- TiAg$_{5}$ (space group P4/mmm): SevenNet-0 (machine-learned potential) average volume per atom 17.8 A^3/atom
- ordered BaSe$_{0.2}$S$_{0.6}$Te$_{0.2}$ (space group Imm2): PBEsol average volume per atom 34.7 A^3/atom
- Ba$_{4}$Zn$_{2}$As$_{2}$BiSb (space group Pm): HSE06 average volume per atom 35.9 A^3/atom
- ZnGa$_{2}$Se$_{3}$Te (space group C2): PBEsol average volume per atom 25.2 A^3/atom